Computed values

| crystal | space group | case | theory | remark | vacuum work function [eV] |
|---|---|---|---|---|---|
| (110)-oriented HfTi$_2$V$_2$N$_5$ surface | I4/mmm, #139 | 6.3 Å film | DFT-LDA | - | 3.31 |
| (100)-oriented CrAs$_2$ surface | C2/m, #12 | 11.5 Å film | r2SCAN meta-GGA | doubtful | 4.68 |
| (10-10)-oriented Ti$_6$N$_2$O surface | P-31m, #162 | 13.4 Å film | HSE06 hybrid DFT | - | 2.97 |
| Zr3O | P6322 | (11-20) surface, 5.6 Å film | r2SCAN meta-GGA | - | 3.12 |